First-principles data

Within DFT (PBE), hexagonal lithium arsenide (Li3As) (space group P6_3/mmc, hexagonal) is found to have a B_0 of 35 GPa. Within CHGNet 0.3.0 (machine-learned potential), GeCdZn4O6 (space group R3) is found to have a B_0 of 85 GPa. As measured, Pt (Fm-3m) has a bulk modulus of 278 GPa (compressibility). platinum (Pt) was studied in optB86b-vdW, where its B_0 equals 268 GPa. In the lab, Ti (α, P63/mmc) shows a bulk modulus of 108.4 GPa. Within GFN1-xTB (tight binding), fcc titanium is found to have a B_0 of 153 GPa. Within PET-OMat-S (machine-learned potential), trigonal In2Hf4BO (space group P-3m1, trigonal) is found to have a B_0 of 107 GPa. Within PET-OMAD-S (machine-learned potential), TiMoN2 (space group R-3m) is found to have a B_0 of 296 GPa. MgZnO2 (space group P3m1) was studied in MACE-MPA-0 (machine-learned potential), where its B_0 equals 126 GPa. TiGe3C4 (space group P3m1) was studied in PET-OMat-S (machine-learned potential), where its B_0 equals 160 GPa. trigonal AlWZrC (space group P3m1, trigonal) (P3m1 ordering, 33% unlike pairs) was studied in SevenNet-l3i5 (machine-learned potential), where its B_0 equals 134 GPa. Measurements on BaSnO3 (Pm-3m) find a bulk modulus of 146 GPa (cubic, ceramic). Within r2SCAN meta-GGA, cubic barium tin oxide (remark: doubtful: two programs disagree under PBEsol) is found to have a B_0 of 158 GPa. Within MACE-MPA-0 (machine-learned potential), orthorhombic Hf2MgO5 (space group Cmcm, orthorhombic) is found to have a B_0 of 133 GPa. Within MACE-MPA-0 (machine-learned potential), orthorhombic NiMn3La4Si4 (space group Pmm2, orthorhombic) is found to have a B_0 of 43 GPa.